Relaxed structures from a DFT study of interstitial Na at the threading edge (a-type) dislocation in GaN (P63mc)

They can include metastable forms and reference structures, such as a clean host or a free molecule. Learned potentials proposed many of the starting structures, and made any amorphous part.

The defect in the dipole's cell (Ga340N340Na, charge -1), relaxed in r2SCAN:
681
Lattice="27.1075 0 -0.0001 1.6682 27.6389 -0.0003 0 0 10.3674" pbc="T T T"
Ga 19.434 0.156 0.002
Ga 16.047 0.328 0.007
Ga 26.213 0.357 0
Ga 12.65 0.543 0.005
Ga 2.52 0.551 0.001
Ga 5.913 0.707 0.002
Ga 9.268 0.708 0.003
Ga 17.816 2.938 0.001
Ga 21.125 2.88 -0.001
Ga 0.716 3.092 -0.001
Ga 14.459 3.101 0.002
Ga 4.137 3.294 0
Ga 11.053 3.314 0.001
Ga 7.599 3.473 0.003
Ga 18.04 8.44 0
Ga 21.16 8.38 -0.001
Ga 24.291 8.404 -0.001
Ga 27.401 8.515 -0.001
Ga 14.956 8.577 0
Ga 3.332 8.722 -0.001
Ga 19.644 11.195 -0.001
Ga 16.612 11.329 0
Ga 12.217 14.505 -0.001
Ga 13.769 17.239 0.001
Ga 7.648 17.402 0
Ga 10.726 17.369 0.001
Ga 15.391 19.975 0.002
Ga 6.079 20.148 -0.001
Ga 12.316 20.107 0.003
Ga 9.204 20.168 0.002
Ga 17.261 22.636 0.011
Ga 14.042 22.805 0.004
Ga 7.621 22.914 0
Ga 10.833 22.899 0.002
Ga 22.749 24.978 -0.001
Ga 19.305 25.15 0.014
Ga 15.891 25.418 0.005
Ga 5.942 25.599 -0.001
Ga 9.248 25.644 0.001
Ga 12.55 25.581 0.002
Ga 21.25 19.712 0.094
Ga 20.569 22.155 0.148
N 18.037 8.446 1.95
N 21.161 8.382 1.949
N 24.294 8.406 1.948
N 27.406 8.523 1.946
N 14.948 8.591 1.948
N 3.337 8.741 1.939
N 11.933 8.807 1.937
N 6.164 9.15 1.893
N 9.118 9.194 1.887
N 19.647 11.2 1.941
N 22.709 11.167 1.939
N 16.616 11.343 1.943
N 25.762 11.252 1.937
N 1.659 11.459 1.937
N 13.626 11.549 1.94
N 4.59 11.775 1.924
N 10.693 11.826 1.923
N 7.636 11.922 1.919
N 21.188 13.946 1.929
N 24.221 13.971 1.925
N 18.183 14.09 1.936
N 27.209 14.182 1.932
N 15.203 14.306 1.94
N 3.064 14.46 1.932
N 12.228 14.526 1.936
N 6.102 14.625 1.932
N 9.183 14.644 1.933
N 22.714 16.657 1.898
N 19.725 16.81 1.924
N 25.675 16.883 1.921
N 16.766 17.065 1.94
N 1.53 17.172 1.931
N 4.565 17.344 1.937
N 13.772 17.258 1.941
N 7.645 17.413 1.94
N 10.727 17.382 1.941
N 24.112 19.541 1.882
N 18.394 19.808 1.926
N 27.028 19.876 1.918
N 15.383 19.987 1.943
N 2.972 20.055 1.936
N 12.312 20.115 1.947
N 6.077 20.153 1.943
N 9.201 20.173 1.946
N 24.973 22.465 1.938
N 28.263 22.694 1.945
N 4.393 22.836 1.949
N 19.44 0.147 1.972
N 22.792 0.142 1.969
N 16.031 0.327 1.97
N 26.213 0.319 1.963
N 2.518 0.515 1.963
N 12.644 0.518 1.969
N 5.911 0.686 1.97
N 9.264 0.69 1.972
N 17.816 2.923 1.967
N 21.128 2.867 1.963
N 24.445 2.909 1.963
N 0.717 3.059 1.963
N 14.451 3.084 1.966
N 4.136 3.26 1.968
N 11.048 3.285 1.971
N 7.596 3.464 1.983
N 19.519 5.626 1.959
N 22.767 5.613 1.958
N 16.256 5.717 1.962
N 26.039 5.681 1.959
N 2.261 5.84 1.963
N 12.94 5.889 1.965
N 5.681 6.113 1.975
N 9.527 6.164 1.975
N 21.314 19.539 1.976
N 20.447 22.472 2
N 17.254 22.632 1.965
N 14.038 22.8 1.957
N 7.616 22.906 1.953
N 10.829 22.893 1.956
N 22.779 24.971 1.979
N 19.256 25.22 1.973
N 26.29 25.213 1.959
N 2.592 25.425 1.956
N 15.877 25.4 1.966
N 5.938 25.577 1.959
N 9.243 25.628 1.963
N 12.543 25.565 1.964
Ga 22.667 18.455 2.534
Ga 19.802 18.664 2.546
Ga 19.463 1.999 2.593
Ga 22.786 1.997 2.591
Ga 16.097 2.158 2.595
Ga 26.164 2.154 2.592
Ga 2.465 2.348 2.596
Ga 12.711 2.354 2.598
Ga 5.897 2.539 2.6
Ga 9.296 2.545 2.601
Ga 21.138 4.711 2.593
Ga 17.867 4.766 2.593
Ga 24.414 4.752 2.592
Ga 0.631 4.891 2.593
Ga 14.557 4.916 2.594
Ga 4.025 5.089 2.599
Ga 11.173 5.119 2.599
Ga 7.589 5.323 2.637
Ga 19.579 7.468 2.594
Ga 22.734 7.454 2.593
Ga 25.888 7.519 2.593
Ga 16.442 7.557 2.595
Ga 1.904 7.66 2.595
Ga 13.347 7.709 2.596
Ga 4.935 7.872 2.596
Ga 10.345 7.917 2.595
Ga 21.169 10.219 2.592
Ga 24.258 10.242 2.591
Ga 18.092 10.286 2.593
Ga 15.055 10.434 2.593
Ga 27.326 10.359 2.592
Ga 3.23 10.577 2.59
Ga 12.062 10.645 2.59
Ga 6.148 10.942 2.59
Ga 9.145 10.976 2.588
Ga 19.649 13.032 2.588
Ga 22.709 12.995 2.585
Ga 25.765 13.08 2.586
Ga 16.635 13.184 2.59
Ga 1.662 13.297 2.587
Ga 13.651 13.393 2.59
Ga 4.625 13.586 2.59
Ga 10.679 13.635 2.592
Ga 7.648 13.719 2.591
Ga 21.181 15.766 2.574
Ga 24.237 15.786 2.574
Ga 18.186 15.929 2.58
Ga 27.232 16.013 2.581
Ga 15.217 16.153 2.589
Ga 3.092 16.286 2.587
Ga 6.121 16.441 2.591
Ga 12.222 16.352 2.592
Ga 9.182 16.461 2.592
Ga 25.657 18.699 2.57
Ga 16.849 18.915 2.585
Ga 1.496 19.006 2.581
Ga 13.82 19.093 2.591
Ga 4.549 19.172 2.588
Ga 7.646 19.239 2.591
Ga 10.747 19.21 2.593
Ga 18.858 21.612 2.557
Ga 26.725 21.685 2.566
Ga 15.611 21.814 2.581
Ga 2.818 21.879 2.58
Ga 12.414 21.945 2.59
Ga 6.024 21.982 2.587
Ga 9.222 22.003 2.59
Ga 20.906 24.174 2.577
Ga 24.602 24.279 2.581
Ga 17.521 24.445 2.58
Ga 28.051 24.512 2.582
Ga 14.174 24.628 2.589
Ga 4.301 24.665 2.586
Ga 7.603 24.74 2.59
Ga 10.881 24.728 2.591
Ga 22.772 26.855 2.587
Ga 19.357 27.033 2.586
Ga 26.209 27.048 2.587
Ga 15.966 27.228 2.594
Ga 2.522 27.253 2.59
Ga 5.914 27.415 2.592
Ga 12.591 27.404 2.594
Ga 9.257 27.471 2.594
Ga 7.654 8.437 2.718
Ga 23.713 21.202 2.678
N 19.582 7.466 4.542
N 22.734 7.454 4.541
N 25.884 7.519 4.538
N 16.451 7.551 4.54
N 1.89 7.653 4.534
N 13.369 7.695 4.535
N 4.905 7.849 4.524
N 10.384 7.889 4.522
N 7.66 8.147 4.512
N 21.168 10.206 4.534
N 24.264 10.229 4.533
N 18.086 10.269 4.535
N 27.336 10.342 4.532
N 15.048 10.412 4.535
N 3.243 10.557 4.528
N 12.055 10.623 4.529
N 6.167 10.898 4.507
N 9.134 10.935 4.504
N 19.64 13.007 4.527
N 22.716 12.974 4.524
N 25.785 13.058 4.524
N 16.616 13.155 4.531
N 1.685 13.273 4.526
N 13.633 13.367 4.532
N 4.645 13.561 4.521
N 10.664 13.61 4.523
N 7.651 13.696 4.518
N 21.18 15.731 4.513
N 24.263 15.756 4.507
N 18.157 15.886 4.52
N 27.255 15.989 4.518
N 15.198 16.124 4.532
N 3.111 16.264 4.526
N 12.207 16.33 4.532
N 6.13 16.424 4.527
N 9.177 16.445 4.529
N 22.738 18.398 4.461
N 19.726 18.578 4.486
N 25.665 18.685 4.498
N 16.833 18.885 4.531
N 1.505 18.988 4.525
N 13.811 19.075 4.537
N 4.555 19.16 4.532
N 7.646 19.23 4.536
N 10.742 19.199 4.538
N 23.593 21.3 4.531
N 18.81 21.587 4.532
N 26.727 21.691 4.519
N 15.605 21.807 4.543
N 2.822 21.882 4.535
N 12.413 21.945 4.547
N 6.025 21.985 4.541
N 9.222 22.005 4.545
N 28.054 24.538 4.546
N 4.302 24.686 4.548
N 19.462 2.027 4.56
N 22.792 2.026 4.557
N 16.097 2.189 4.558
N 26.168 2.19 4.553
N 2.467 2.384 4.558
N 12.709 2.385 4.562
N 5.898 2.563 4.569
N 9.293 2.567 4.57
N 21.14 4.726 4.551
N 17.869 4.783 4.553
N 24.415 4.771 4.55
N 0.628 4.916 4.551
N 14.563 4.936 4.554
N 4.022 5.118 4.561
N 11.178 5.144 4.563
N 7.592 5.333 4.595
N 20.951 24.267 4.559
N 24.62 24.317 4.551
N 17.519 24.477 4.558
N 14.172 24.647 4.555
N 10.879 24.742 4.553
N 7.603 24.755 4.551
N 22.78 26.892 4.567
N 19.361 27.079 4.558
N 26.216 27.092 4.553
N 2.526 27.289 4.552
N 15.963 27.263 4.56
N 5.917 27.442 4.557
N 12.588 27.429 4.56
N 9.256 27.492 4.559
Ga 24.075 19.559 5.127
Ga 24.972 22.474 5.114
Ga 19.437 0.171 5.186
Ga 22.792 0.17 5.181
Ga 16.035 0.352 5.191
Ga 26.213 0.356 5.182
Ga 2.519 0.549 5.184
Ga 12.648 0.544 5.188
Ga 5.913 0.706 5.185
Ga 9.268 0.707 5.187
Ga 17.815 2.943 5.185
Ga 21.127 2.884 5.183
Ga 24.445 2.933 5.182
Ga 0.716 3.091 5.183
Ga 14.455 3.108 5.186
Ga 4.137 3.293 5.184
Ga 11.052 3.315 5.185
Ga 7.599 3.472 5.186
Ga 19.52 5.634 5.182
Ga 22.765 5.623 5.181
Ga 16.262 5.726 5.181
Ga 26.034 5.694 5.179
Ga 2.255 5.854 5.176
Ga 12.95 5.898 5.176
Ga 5.685 6.137 5.172
Ga 9.526 6.194 5.171
Ga 18.039 8.439 5.184
Ga 21.16 8.379 5.183
Ga 24.292 8.402 5.183
Ga 27.403 8.513 5.183
Ga 14.955 8.576 5.184
Ga 3.332 8.722 5.183
Ga 11.946 8.786 5.182
Ga 6.2 9.095 5.164
Ga 9.095 9.139 5.16
Ga 19.643 11.189 5.184
Ga 22.709 11.158 5.182
Ga 25.769 11.239 5.182
Ga 16.61 11.326 5.184
Ga 1.67 11.44 5.18
Ga 13.62 11.528 5.181
Ga 4.613 11.747 5.177
Ga 10.678 11.8 5.178
Ga 7.641 11.899 5.176
Ga 21.184 13.931 5.179
Ga 24.229 13.956 5.179
Ga 18.17 14.069 5.183
Ga 27.225 14.162 5.175
Ga 15.193 14.286 5.181
Ga 3.085 14.437 5.178
Ga 12.216 14.505 5.183
Ga 6.114 14.609 5.18
Ga 9.18 14.629 5.181
Ga 22.72 16.635 5.181
Ga 19.707 16.767 5.183
Ga 25.682 16.87 5.16
Ga 16.761 17.045 5.18
Ga 1.542 17.151 5.175
Ga 13.768 17.24 5.185
Ga 4.575 17.33 5.18
Ga 7.649 17.402 5.183
Ga 10.726 17.369 5.185
Ga 18.419 19.774 5.194
Ga 27.015 19.863 5.164
Ga 2.97 20.047 5.177
Ga 15.398 19.971 5.187
Ga 6.079 20.149 5.182
Ga 12.32 20.106 5.187
Ga 9.205 20.168 5.185
Ga 17.263 22.637 5.183
Ga 20.315 22.575 5.238
Ga 28.26 22.703 5.153
Ga 4.394 22.846 5.176
Ga 14.054 22.803 5.185
Ga 7.62 22.913 5.182
Ga 10.838 22.898 5.185
Ga 22.776 25.006 5.196
Ga 19.257 25.253 5.202
Ga 26.285 25.253 5.18
Ga 15.886 25.42 5.188
Ga 2.59 25.456 5.179
Ga 5.941 25.597 5.182
Ga 9.248 25.643 5.185
Ga 12.55 25.579 5.186
Ga 21.283 19.228 5.254
N 21.288 19.483 7.049
N 24.149 19.478 7.04
N 26.218 0.326 7.146
N 2.522 0.52 7.146
N 21.128 2.867 7.147
N 24.445 2.91 7.147
N 0.719 3.062 7.146
N 19.519 5.626 7.143
N 22.766 5.613 7.142
N 16.256 5.717 7.146
N 26.039 5.682 7.143
N 2.261 5.84 7.147
N 12.94 5.889 7.149
N 18.038 8.447 7.134
N 21.161 8.383 7.133
N 24.293 8.406 7.132
N 27.406 8.523 7.13
N 14.948 8.591 7.132
N 3.338 8.74 7.122
N 11.933 8.807 7.121
N 6.164 9.15 7.076
N 9.119 9.194 7.071
N 19.648 11.202 7.125
N 22.708 11.168 7.122
N 16.617 11.343 7.127
N 25.761 11.252 7.122
N 1.66 11.456 7.12
N 13.626 11.549 7.124
N 4.591 11.774 7.108
N 10.693 11.826 7.107
N 7.637 11.922 7.102
N 21.189 13.951 7.111
N 24.219 13.975 7.112
N 18.184 14.092 7.12
N 27.213 14.171 7.113
N 15.204 14.306 7.123
N 3.065 14.458 7.116
N 12.229 14.526 7.12
N 6.103 14.624 7.115
N 9.183 14.644 7.117
N 22.714 16.68 7.1
N 19.723 16.814 7.109
N 25.688 16.853 7.093
N 16.767 17.062 7.12
N 1.532 17.168 7.116
N 4.568 17.343 7.12
N 13.772 17.258 7.125
N 7.646 17.412 7.123
N 10.728 17.382 7.125
N 18.39 19.807 7.118
N 27.041 19.88 7.112
N 15.38 19.989 7.126
N 2.983 20.058 7.119
N 12.312 20.115 7.13
N 6.082 20.153 7.127
N 9.203 20.173 7.13
N 20.314 22.542 7.065
N 25.166 22.533 7.056
N 17.216 22.647 7.127
N 28.34 22.72 7.107
N 4.417 22.843 7.128
N 14.029 22.803 7.136
N 7.624 22.908 7.135
N 10.829 22.895 7.137
N 26.309 25.233 7.144
N 2.604 25.436 7.138
N 15.869 25.407 7.147
N 5.944 25.581 7.142
N 9.244 25.63 7.146
N 12.541 25.567 7.147
N 19.441 0.143 7.156
N 22.794 0.142 7.152
N 16.03 0.331 7.154
N 12.642 0.521 7.152
N 5.912 0.688 7.153
N 9.264 0.692 7.155
N 17.817 2.922 7.15
N 14.451 3.085 7.151
N 4.138 3.261 7.152
N 11.048 3.286 7.154
N 7.596 3.465 7.167
N 5.682 6.113 7.159
N 9.527 6.165 7.159
N 22.792 24.956 7.167
N 19.241 25.238 7.163
Ga 19.464 1.998 7.778
Ga 22.786 1.998 7.776
Ga 16.096 2.16 7.783
Ga 26.166 2.159 7.776
Ga 2.467 2.352 7.78
Ga 12.71 2.356 7.783
Ga 5.897 2.54 7.784
Ga 9.296 2.546 7.785
Ga 21.138 4.711 7.777
Ga 17.867 4.766 7.778
Ga 24.414 4.753 7.776
Ga 0.631 4.893 7.777
Ga 14.557 4.917 7.779
Ga 4.026 5.09 7.783
Ga 11.173 5.12 7.783
Ga 7.59 5.324 7.821
Ga 19.579 7.468 7.778
Ga 22.734 7.455 7.777
Ga 25.888 7.52 7.777
Ga 16.443 7.557 7.779
Ga 1.904 7.66 7.779
Ga 13.348 7.709 7.78
Ga 4.935 7.872 7.78
Ga 10.345 7.918 7.778
Ga 21.169 10.22 7.776
Ga 24.257 10.242 7.776
Ga 18.092 10.287 7.778
Ga 15.055 10.435 7.778
Ga 27.325 10.359 7.776
Ga 3.231 10.576 7.774
Ga 12.063 10.645 7.774
Ga 6.149 10.942 7.773
Ga 9.146 10.976 7.772
Ga 19.651 13.034 7.774
Ga 22.707 12.995 7.772
Ga 25.764 13.08 7.772
Ga 16.636 13.185 7.776
Ga 1.665 13.291 7.771
Ga 13.651 13.393 7.774
Ga 4.626 13.585 7.774
Ga 10.679 13.635 7.776
Ga 7.649 13.718 7.775
Ga 21.181 15.769 7.769
Ga 24.236 15.787 7.771
Ga 18.184 15.928 7.777
Ga 27.243 15.995 7.767
Ga 15.216 16.151 7.774
Ga 3.096 16.284 7.771
Ga 6.123 16.44 7.775
Ga 12.222 16.351 7.777
Ga 9.183 16.46 7.776
Ga 22.681 18.48 7.775
Ga 25.7 18.641 7.758
Ga 19.777 18.658 7.787
Ga 16.836 18.908 7.775
Ga 1.514 19.001 7.767
Ga 13.817 19.093 7.778
Ga 4.557 19.17 7.772
Ga 7.649 19.238 7.775
Ga 10.747 19.21 7.777
Ga 24.262 21.131 7.84
Ga 18.755 21.624 7.776
Ga 26.875 21.715 7.765
Ga 15.587 21.816 7.777
Ga 2.862 21.884 7.766
Ga 12.409 21.946 7.774
Ga 6.037 21.983 7.771
Ga 9.225 22.004 7.774
Ga 20.872 24.209 7.803
Ga 24.642 24.287 7.775
Ga 17.5 24.454 7.777
Ga 28.072 24.528 7.765
Ga 14.168 24.63 7.775
Ga 4.31 24.67 7.769
Ga 7.606 24.742 7.773
Ga 10.88 24.729 7.775
Ga 22.777 26.852 7.777
Ga 19.353 27.045 7.793
Ga 26.216 27.061 7.773
Ga 15.962 27.233 7.781
Ga 2.528 27.261 7.774
Ga 5.917 27.419 7.775
Ga 12.59 27.406 7.778
Ga 9.257 27.473 7.778
Ga 7.654 8.437 7.902
Na 21.73 21.348 8.209
N 23.796 21.281 9.588
N 19.461 2.018 9.744
N 22.791 2.022 9.741
N 16.102 2.175 9.744
N 26.169 2.191 9.738
N 2.468 2.385 9.742
N 12.71 2.385 9.746
N 21.139 4.724 9.735
N 17.869 4.78 9.737
N 24.414 4.771 9.734
N 0.627 4.917 9.735
N 14.565 4.932 9.738
N 4.022 5.119 9.745
N 11.178 5.144 9.746
N 19.582 7.466 9.726
N 22.734 7.455 9.725
N 25.883 7.52 9.722
N 16.452 7.55 9.724
N 1.888 7.655 9.717
N 13.37 7.694 9.718
N 4.905 7.85 9.708
N 10.384 7.888 9.706
N 7.66 8.147 9.696
N 21.169 10.209 9.718
N 24.262 10.233 9.717
N 18.088 10.271 9.719
N 27.332 10.347 9.716
N 15.05 10.413 9.719
N 3.242 10.558 9.712
N 12.055 10.622 9.713
N 6.166 10.898 9.691
N 9.134 10.935 9.688
N 19.644 13.013 9.711
N 22.712 12.982 9.709
N 25.774 13.071 9.709
N 16.622 13.16 9.716
N 1.682 13.273 9.711
N 13.634 13.366 9.716
N 4.644 13.56 9.705
N 10.665 13.609 9.707
N 7.651 13.696 9.702
N 21.177 15.747 9.695
N 24.234 15.792 9.698
N 18.174 15.902 9.711
N 27.249 15.988 9.704
N 15.198 16.12 9.716
N 3.11 16.263 9.709
N 12.207 16.329 9.716
N 6.129 16.424 9.711
N 9.177 16.444 9.713
N 22.642 18.51 9.684
N 19.767 18.624 9.704
N 25.663 18.675 9.685
N 16.811 18.871 9.712
N 1.507 18.986 9.707
N 13.803 19.073 9.721
N 4.555 19.159 9.716
N 7.645 19.229 9.719
N 10.739 19.198 9.721
N 18.71 21.597 9.718
N 26.773 21.704 9.719
N 15.574 21.812 9.733
N 2.837 21.883 9.722
N 12.402 21.946 9.73
N 6.029 21.985 9.726
N 9.219 22.005 9.729
N 24.635 24.312 9.74
N 17.511 24.477 9.743
N 28.064 24.54 9.73
N 14.168 24.649 9.74
N 4.305 24.687 9.732
N 10.878 24.743 9.737
N 7.604 24.756 9.735
N 26.219 27.094 9.738
N 2.528 27.292 9.737
N 15.963 27.262 9.744
N 5.917 27.444 9.741
N 12.587 27.431 9.744
N 9.256 27.494 9.743
N 5.898 2.564 9.752
N 9.293 2.568 9.754
N 7.592 5.333 9.778
N 20.975 24.153 9.761
N 22.78 26.881 9.75
N 19.371 27.033 9.756
Ga 6.2 9.095 10.347
Ga 9.095 9.139 10.344
Ga 22.679 16.726 10.347
Ga 24.07 19.556 10.334
Ga 27.016 19.861 10.347
Ga 22.789 0.163 10.365
Ga 24.444 2.932 10.365
Ga 19.52 5.633 10.366
Ga 22.764 5.622 10.365
Ga 16.263 5.724 10.364
Ga 26.033 5.695 10.363
Ga 2.254 5.855 10.36
Ga 12.952 5.896 10.36
Ga 5.685 6.138 10.356
Ga 9.527 6.194 10.355
Ga 11.946 8.785 10.366
Ga 22.708 11.164 10.366
Ga 25.765 11.247 10.365
Ga 1.669 11.44 10.364
Ga 13.621 11.527 10.365
Ga 4.613 11.747 10.361
Ga 10.678 11.799 10.361
Ga 7.641 11.898 10.359
Ga 21.184 13.951 10.363
Ga 24.216 13.982 10.361
Ga 18.178 14.084 10.365
Ga 27.222 14.163 10.362
Ga 15.194 14.285 10.365
Ga 3.083 14.437 10.362
Ga 6.113 14.608 10.364
Ga 9.18 14.629 10.365
Ga 19.732 16.834 10.361
Ga 25.676 16.869 10.357
Ga 16.765 17.042 10.365
Ga 1.539 17.15 10.359
Ga 4.574 17.33 10.365
Ga 18.399 19.783 10.352
Ga 2.971 20.046 10.363
Ga 25.008 22.487 10.352
Ga 28.285 22.71 10.363
Ga 4.401 22.848 10.365
Ga 26.291 25.256 10.362
Ga 2.594 25.459 10.364
